We ran rev-vdW-DF2 on the band of the Si-O stretch of OH bonded to Si (mixed with the bend of OH bonded to Si; motion of the slab's own bonds; 5 modes per cell) at the reacting site before the step O-H* + Si(nPr)Cl3 → O-Si(nPr)Cl2* + HCl on α-cristobalite SiO2(101) slab bearing 4.9 single silanols (≡Si-OH) per square nanometer of surface (1.6 nm² surface cell) (remark: not checked against measurements) and found that its infrared intensity (per cell, field normal to the surface) is 320 km/mol.